When orthorhombic PbO (lead oxide) (Pmc2_1) is calculated with G0W0 with spin-orbit coupling, the calculated band gap Eg is 2.73 eV. Experimentally, PbO (phase not stated) has a band gap of 2.8 eV.